First-principles data

* amorphous indium gallium oxide (In:Ga = 2:1 in atomic ratio) with interstitial hydrogen, 180-atom sample no. 1: r2SCAN + transition-state theory (remark: a learned potential made the glass; not checked against measurements) proton/deuteron diffusivity ratio (100 °C) 3.1, proton/deuteron diffusivity ratio (200 °C) 2.3, proton/deuteron diffusivity ratio (300 °C) 2.0, proton/deuteron diffusivity ratio (400 °C) 1.8
* amorphous gallium zinc oxide (Ga:Zn = 5:1 in atomic ratio) with interstitial hydrogen, 174-atom sample no. 1: r2SCAN + transition-state theory (remark: a learned potential made the glass; not checked against measurements) proton/deuteron diffusivity ratio (100 °C) 1.1, proton/deuteron diffusivity ratio (200 °C) 1.1, proton/deuteron diffusivity ratio (300 °C) 1.2, proton/deuteron diffusivity ratio (400 °C) 1.2